Calculated properties

HSE06 ΔSCF on r2SCAN+rVV10 geometries predicts that an O atom (in OH; bonded to H, and to Si of the surface; one of 2 alike) of reacted H2O2 (split into 2 × OH (on Si)) on (2×1)-reconstructed Si0.5Ge0.5(100) with each dimer atom capped by a single H (surface concentration Γ = 0.82 nm⁻²) (remark: not checked against measurements; one random arrangement of the alloy; other products may be lower) has an O 1s binding energy shift relative to the O atom bonded to H and O in gas-phase H2O2 of -4.28 eV.

r2SCAN meta-GGA predicts that an O atom (bonded to 3 Ga; 3.90 Å from the defect) at an O vacancy (charge +2; the missing O was bonded to 3 Ga; nearest metals Ga at 2.3 Å, Ga at 2.4 Å, Ga at 2.7 Å, Ga at 3.0 Å and Ga at 3.3 Å) in Ga2O3 in the amorphous state (remark: such values missed their lab check; a learned potential made the glass) has a ¹⁷O quadrupolar coupling constant C_Q of -5.73 MHz and a quadrupole asymmetry parameter η of 0.44.

rev-vdW-DF2 gives O3 adsorbed on bare Cu(100) (coverage 0.99 per nm², intact) (remark: the same calculation in r2SCAN+rVV10 missed its lab check; at best metastable, as a reacted form is lower in r2SCAN+rVV10) an adsorption energy, defined as E(adsorbate/surface) − E(surface) − E(free adsorbate) of -3.11 eV.

ωB97M-V//ωB97X-D3(BJ) predicts that gaseous IrOCl3 (name: trichlorooxoiridium) (remark: not checked against measurements) has a vertical ionization potential of 10.24 eV, an adiabatic ionization energy (AIE) of 10.12 eV and an EA_vert of 3.05 eV.